Computed values

DFT-PBEsol predicts that Zn4GeSiO8 (I-4) (+3.6% shear strain between [001] and [100]) has an E_strained − E_unstrained of 2.913 meV atom⁻¹ and a shearing stress of 2.214 GPa.
DFT-PBE predicts that Ag2CdPb (Pmm2) has a N(E) within ~0.2 eV of EF of 0.312 states/eV per atom, a mean carrier speed at the Fermi energy of 8.813 10⁵ m/s, a G_Hill of 7.77 GPa, a Young's modulus (Voigt–Reuss–Hill average) of 22.24 GPa, a νH of 0.431 and a polycrystalline longitudinal elastic wave velocity vl of 2.537 km/s.
SCAN predicts that AuCu2NiSn4 (P3m1) has a N(E) within ~0.2 eV of EF of 0.282 states/eV per atom.
PET-OMAD-S (machine-learned potential) predicts that I4Li2Mg (P-42m) has a G_Hill of 4.20 GPa, a Young's modulus (Voigt–Reuss–Hill average) of 11.11 GPa, an elastic tensor component C11 of 13.55 GPa, an elastic tensor component C12 of 7.23 GPa, an elastic tensor component C13 of 9.57 GPa and an elastic tensor component C33 of 15.06 GPa.